Crystal  Symmetry  Theory  Result
C32H36FeN4  P-1  r2SCAN+rVV10  elastic stiffness constant C24 -0.1 GPa; elastic stiffness constant C25 -2.6 GPa; elastic stiffness constant C26 3.8 GPa; elastic stiffness constant C34 1.6 GPa; elastic stiffness constant C35 -2.8 GPa; elastic stiffness constant C36 4.2 GPa
rhombohedral intermetallic Y₃ScRu₈  R3m  r²SCAN  dNN(Ru–Ru) 2.59 Å; shortest Y–Ru bond length 3.03 Å; shortest Sc–Ru bond length 3.05 Å